CsCuF<sub>3</sub> (space group I4/mcm, No. 140) was studied in HSE03, where its Voigt–Reuss–Hill shear modulus equals 16.75 GPa, its aggregate Young's modulus Y (VRH) equals 42.01 GPa, its C<sub>11</sub> equals 39.91 GPa, its C<sub>12</sub> equals 9.05 GPa, its C<sub>13</sub> equals 19.15 GPa and its C<sub>33</sub> equals 119.7 GPa.
Within r²SCAN+D3(BJ), a lanthanum substitutional on hafnium in HfZr<sub>2</sub>S<sub>4</sub>Se<sub>2</sub> (space group P3m1, No. 156) (1 out of 4) (remark: doubtful) is found to have a total spin magnetic moment of the cell of 0.331 μB and a maximum local spin moment of 0.027 μB.
Within DFT (r2SCAN), a neutral palladium-site vacancy (next to 4 Pd and 8 Pt) in IrPt<sub>4</sub>Pd<sub>3</sub> (space group C2/m, No. 12) (32 atoms/cell) is found to have a mean outward displacement of first-shell atoms from the defect site of -0.052 Å and a maximum change in position of a host atom of 0.102 Å.
Fe<sub>3</sub>CoPtNi<sub>3</sub> (space group P4mm, No. 99) was studied in DFT (PBEsol), where its density of states within about 0.4 eV of the Fermi energy equals 1.015 states/eV per atom, its near-E<sub>F</sub> spin polarization equals -27.30 % and its maximum local spin moment equals 2.684 μB.